{"compound": "surface-fluorinated (-111)-oriented monoclinic HfO₂ (fluorine areal density 18.3 nm⁻²)", "system": "surface F atom (bonded to 2 Hf; 0.3 Å below the adsorbate-free surface's top heavy atom; one of 2 alike) beside intact adsorbed Hf(NEtMe)4, surface coverage 0.76 nm⁻²", "method": "HSE06 ΔSCF on r2SCAN+rVV10 geometries", "remark": "its lab check passed, but had no case like this; the surface is metastable, as it has a lower form; a bond of the surface opens", "EB(F 1s) (adsorbate-free surface E_vac = 0, calibrated to one experimental line) [eV]": 692.35}